DFT results

Q: What does r²SCAN give for Ir3Ca5O12 (space group P-62m, #189)?
A: The volume per atom is 12 Å^3/atom.

Task: estimate the r²SCAN result for the (10-10) FeBa3Sb2O6 surface (space group P-3m1, #164) (5.0 Å slab) (remark: not the ground state; doubtful).
Answer: DOS spin polarization near EF 78.42 %

Q: What does GGA-PBEsol give for Zn2Pd3AgSi4 (space group C2, #5)?
A: The longitudinal acoustic velocity (polycrystalline average) is 5.074 km/s, the S-wave velocity of the polycrystalline material is 2.434 km/s and the Debye temperature from elastic constants is 322.2 K.

Q: What does LDA give for InHf2N (space group R-3m, #166)?
A: The density of states within about 0.4 eV of the Fermi energy is 0.371 states/eV per atom.

Task: estimate the HSE result for the (110) surface of InGaAlP3 (space group Cmc21) (3.9 Å film).
Answer: electron affinity χ 3.2 eV

Q: What does r²SCANh give for the point defect Ir_{In} in delafossite InCuO2 (substituted fraction x = 1/7)?
A: The calculated width of the largest electronic gap close to EF is 1.439 eV and the calculated highest occupied to lowest unoccupied eigenvalue gap is 1.439 eV.

Task: estimate the GGA-PBEsol result for the point defect Ga_{Cr} in rocksalt CrN (substituted fraction x = 1/16) (remark: not the ground state).
Answer: unit-cell edge length a 4.073 Å and ⟨dNN⟩ (dopant site, 6-fold coordination) 2.047 Å

Task: estimate the HSEsol result for the neutral point defect V_{La} in Al4AgAu3La2 (space group P-4m2, #115) (30 atoms per supercell).
Answer: density of states within about 0.4 eV of the Fermi energy 0.426 states/eV per atom